Nb₂FeAu (P4/mmm); r²SCAN; mean spins with what they induce (Fe): 1.87 μB
Cr2IrC (R3m); r²SCAN; electrons per atom (filled shells, Cr 3d): 5.1; band centre from the Fermi level (filled shells, Cr 3d): -2.85 eV; electrons per atom (filled shells, Ir 5d): 7.8; band centre from the Fermi level (filled shells, Ir 5d): -3.64 eV; electrons per atom (filled shells, C 2p): 3.2; band centre from the Fermi level (filled shells, C 2p): -5.17 eV
Ca₃Ga₂Sn₄ (C2/m); r²SCAN; electrons per atom (filled shells, Sn 5p): 3.2; band centre from the Fermi level (filled shells, Sn 5p): -2.66 eV
CaSn₂Se₄ (Cmcm); r2SCAN+rVV10; states at the Fermi level per eV per atom of its element (Ca 3d): 0.086; states at the Fermi level per eV per atom of its element (Sn 5s): 0.26; states at the Fermi level per eV per atom of its element (Sn 5p): 0.051; states at the Fermi level per eV per atom of its element (Se 4p): 0.24
ErNbO₄ (C2/c); r²SCAN; distance to the next valence band: 0.09 eV
Ni₅Zn₂Sn (I4/mmm); r²SCAN; interband ε2 (0.5 eV): 46; interband ε2 (0.75 eV): 37; interband ε2 (1 eV): 38; interband ε2 (1.25 eV): 39; interband ε2 (1.5 eV): 27; interband ε2 (2 eV): 13
Mg₂CdSe₃ (Cc); r2SCAN+rVV10; electron effective mass: 0.20 electron masses
RhPt₇ (Fm3̄m); r²SCAN; site moments (Rh): 0.80 μB
Nb₂AuSn (P4/mmm); r²SCAN; mean Bader basin volume (Nb): 15.9 Å³; mean Bader basin volume (Au): 22.1 Å³; mean Bader basin volume (Sn): 19.5 Å³
BaLa₂MgO₅ (Immm); r²SCAN; bulk over shear modulus: 2.07; longitudinal sound speed: 5.57 km/s; transverse sound speed: 3.02 km/s; mean sound speed: 3.37 km/s; Debye temperature: 402 K; minimum lattice thermal conductivity: 1.0 W/(m K)
Ca3SiO (Pnma); r²SCAN; electrons per atom (filled shells, Si 3p): 4.4; band centre from the valence band top (filled shells, Si 3p): -1.46 eV; electrons per atom (filled shells, O 2p): 5.4; band centre from the valence band top (filled shells, O 2p): -4.95 eV
AgAl(SeO4)2 (C2/m); r2SCAN shifted to the HSE06 gap; onset of direct absorption at 1 per μm: 4.69 eV; calculated onset above band gap: 0.87 eV; onset of direct absorption at 10 per μm: 5.59 eV; direct absorption at 589 nm: 0.00 per μm; efficiency of an ideal solar cell 0.5 μm thick by direct absorption: 0.0 %
C₈H₂₀ClCrNO₃ (C2); r2SCAN+rVV10; field gradient Vzz (Cr): 7.02 ×10²¹ V/m²; field gradient's asymmetry (Cr): 0.05; quadrupole coupling size (Cr): 25.5 MHz; highest NQR line (Cr): 12.7 MHz; field gradient Vzz (Cl): 15.0 ×10²¹ V/m²; field gradient's asymmetry (Cl): 0.03
MgFeSiO₄ (Pnma); r2SCAN+U; elastic constant (C44): 71.9 GPa; elastic constant (C55): 67.1 GPa; elastic constant (C66): 27.0 GPa
RbNaThBr6 (P-31c); r2SCAN+rVV10; quadrupole coupling size (Na): 0.024 MHz; highest NQR line (Na): 0.012 MHz; field gradient Vzz (Th): -2.45 ×10²¹ V/m²; field gradient's asymmetry (Th): 0.00; quadrupole coupling size (Th): 184 MHz; highest NQR line (Th): 55.2 MHz
Cr3Ru (P4/mmm); r²SCAN; density: 8.23 g/cm³